{"formula": "vapor-phase reaction of the amidinate Rh(Me-amd)(CO)₂ with CH₃OH yielding RhH(Me-amd)(CH₃O)(CO)₂", "case": "Me-amd: N,N'-dimethylacetamidinate", "xc": "transition-state theory with Eckart tunneling on PBE0-D3(BJ)//ωB97X-D3(BJ)", "remark": "the same calculation in ωB97M-V missed its lab check on rates; may be far slower at low pressure", "log10 of the rate constant in cm³ molecule⁻¹ s⁻¹ (100 °C, high-pressure limit)": -38.8, "log10 of the rate constant in cm³ molecule⁻¹ s⁻¹ (200 °C, high-pressure limit)": -33.7, "log10 of the rate constant in cm³ molecule⁻¹ s⁻¹ (300 °C, high-pressure limit)": -30.4, "log10 of the rate constant in cm³ molecule⁻¹ s⁻¹ (400 °C, high-pressure limit)": -28.0}
{"formula": "pyridine adsorbed on AlN(10-10), with one NH2 on each top Al and one H on each top N", "case": "molecularly adsorbed at 1.08 per nm²", "xc": "HSE06-D3//r2SCAN+rVV10", "remark": "not checked against measurements", "adsorption energy (negative if bound) [eV]": -0.51}
{"formula": "Hf₀.₅Zr₀.₅O₂:Ge,Ti (3.12 and 3.12 cat%, respectively) in the monoclinic P21/c phase", "case": "fully relaxed, single Hf₁₅Zr₁₅GeTiO₆₄ SQS", "xc": "HSE06 on r2SCAN+rVV10 geometries", "remark": "not checked against measurements", "highest filled level relative to the polar Pca21 phase's (aligned at the anions) [eV]": 0.06, "lowest empty level relative to the polar Pca21 phase's (aligned at the anions) [eV]": 0.08}
{"formula": "S on N's site with added H near the interface of Si3N4 on the polar faces of GaN", "case": "Ga-face GaN(0001)/Si₃N₄, interface no. 1, 3.9 Å on the GaN side", "xc": "DFT-HSE06", "remark": "one site in one model; not checked against measurements", "binding energy (positive if bound) relative to a free H atom (charge +1 before and after) [eV]": -0.23, "binding energy (positive if bound) relative to a free H atom (Fermi level at the VBM of GaN) [eV]": 2.97, "binding energy (positive if bound) relative to a free H atom (Fermi level at mid-gap of GaN) [eV]": 1.37, "binding energy (positive if bound) relative to a free H atom (Fermi level at the CBM of GaN) [eV]": 0.90}
{"formula": "the reaction Ta(NH2)Cp2* → Ta(NH2)(Cp)* + (Cp)* on N-terminated ε-TaN(10-11)", "xc": "optB88-vdW//rev-vdW-DF2", "remark": "this method puts whole depositions too far uphill", "reaction energy (each species adsorbed separately) [eV]": -0.87}
{"formula": "the reaction IrCl3* → IrCl2* + Cl* on Ir(111) precovered with 15.5 Zn per nm²", "case": "1.03 nm² cell", "xc": "RPBE//rev-vdW-DF2", "remark": "it may split as it lands", "activation barrier from the adsorbed reactant [eV]": 0.32}
{"formula": "MgZnO2 (Pmc21) with Ce on 12.5% of the Mg sites (2.6×10²¹ cm⁻³)", "case": "ordered alloy, periodic array of neutral dopants, at the undoped r2SCAN lattice, no spin-orbit coupling", "xc": "LAK on r2SCAN geometries", "remark": "the same calculation in HSE06 missed its lab check", "optical effective mass along a (undoped host with as many electrons in rigid bands) [m_e]": 0.587, "optical effective mass along b (undoped host with as many electrons in rigid bands) [m_e]": 0.606, "optical effective mass along c (undoped host with as many electrons in rigid bands) [m_e]": 0.596}
{"formula": "(111)-oriented CoSi₂ with a bare surface ending in the atomic planes Si, Co, Si", "case": "surface Si atom (bonded to 3 Co and 2 Si, and to Si of the adsorbate; level with the adsorbate-free surface's top heavy atom) beside reacted SiBr4 (split into Br2Si (on Co and Si) and 2 × Br (on Co and Si)), 0.91 nm⁻² coverage", "xc": "RPBE ΔSCF on r2SCAN+rVV10 geometries", "remark": "its lab check passed, but had no case like this; other products may be lower", "core-level Si 2p3/2 binding energy (from the Fermi level, calibrated to one measured line) [eV]": 98.95, "core-level Si 2p3/2 binding-energy shift (relative to the substrate's own line) [eV]": -0.54}
{"formula": "Si2Cl6 adsorbed on Si-terminated tetragonal MoSi2(112) precovered with 3.0 (Cp) per nm²", "case": "1.65 nm² cell", "xc": "r2SCAN+rVV10//rev-vdW-DF2", "remark": "the same calculation in rev-vdW-DF2 missed its lab check on clean surfaces; the search may have missed a lower arrangement of the layer", "adsorption energy (negative if bound) [eV]": -0.63}
{"formula": "bare Re(0001)", "case": "ordered monolayer of the amine C6H7N (R-NH2 → RNH2*, R = phenyl), 3.81 molecules per nm², 2 per cell", "xc": "optB88-vdW on rev-vdW-DF2 geometries", "remark": "not checked against measurements; not every molecule is bonded to the surface; a ring has leant over, and binds through its carbons", "reaction energy per molecule (from the uncoated surface and the gas, negative if favourable) [eV]": -1.31}
{"formula": "γ-InSe", "case": "Sn substituting for Se, substitutional site 3a, coordination number 3 with In ligands, mean bond length at the site 2.65 Å", "xc": "DD-RSH-CAM", "distance from the Sn atom to its nearest neighbour, Se (charge +2) [Å]": 2.82, "displacement of the Sn atom from the lattice site (charge +2) [Å]": 2.63}
{"formula": "a free-standing (110) film of 6 cation layers cut from rutile (P42/mnm) TiO2", "case": "2×1 cell, bare, doped with 2 Al for Ti and 1 O vacancy per 38 Å² cell, dopants in the second cation layer", "xc": "one-shot HSE06 on r2SCAN+rVV10 orbitals and geometries", "remark": "not checked against measurements", "solution energy (taking up corundum and giving off rutile TiO2) [eV per Al]": 0.944}
{"formula": "α-quartz SiO₂(101̄0) surface with vicinal silanols at 7.6 per square nanometre", "case": "O atom (bonded to O and Si of the surface) of reacted atomic O (turned into HO2 (with OH from the slab, on Si)), 0.76 nm⁻² coverage", "xc": "r2SCAN ΔSCF on r2SCAN+rVV10 geometries", "remark": "its lab check passed, but had no case like this; other products may be lower; less sure, as electrons probably drifted into a level that the hole pulls down", "core-level O 1s binding energy (from the vacuum level of the adsorbate-free surface, calibrated to one measured line) [eV]": 539.37, "core-level O 1s binding-energy shift (relative to the substrate's own line) [eV]": 1.25, "final-state (screening) part of the O 1s shift (relative to the substrate's own line) [eV]": 0.11}
{"formula": "interstitial oxygen near the interface between Al₂O₃ and Si(001)", "case": "0.6 Å into the Si from interface 2, the lower (001) face of Si against Al2O3, bonded to 2 Si at charge 0, bonded to 2 Al at charge -2", "xc": "TASK", "remark": "one site in one model; not converged with the cell's size; its depth differs with its charge; the same calculation in HSE06 missed its lab check", "effective correlation energy U (charge -1) [eV]": -1.40}
{"formula": "In-Zn-O in the amorphous phase (In:Zn at. ratio 1:3)", "case": "Zn atom (neighbours O at 1.98, 2.00 and 2.03 Å; H at 1.59 Å; nearest metal Zn at 2.92 Å; 1.59 Å from the defect) at an O vacancy holding one H (charge -1; as H on metal; the missing O was bonded to 1 In and 3 Zn; nearest metals In at 1.7 Å, Zn at 1.9 Å, Zn at 2.0 Å, Zn at 2.2 Å and Zn at 3.1 Å)", "xc": "DFT-r2SCAN", "remark": "such values missed their lab check; a learned potential made the glass; it may ionize in a larger cell; metals trap two of the electrons, and in HSE06 such forms are almost never as stable as charge +1; the sign means little, as η is near 1", "quadrupole coupling C_Q of ⁶⁷Zn [MHz]": 16.5, "field-gradient asymmetry η": 0.94}
{"formula": "CH₃CHCHC(CH₃)O* → CH₃CCHC(CH₃)O* + H* on θ-CuAl₂(101) (Al/Cu-terminated)", "xc": "harmonic transition-state theory on rev-vdW-DF2", "remark": "this method missed its lab check on barriers", "log10 of the forward rate constant in s⁻¹ (200 °C)": 3.3, "log10 of the forward rate constant in s⁻¹ (300 °C)": 5.1, "log10 of the forward rate constant in s⁻¹ (400 °C)": 6.4, "log10 of the reaction probability per collision from the gas (300 °C)": 0.0}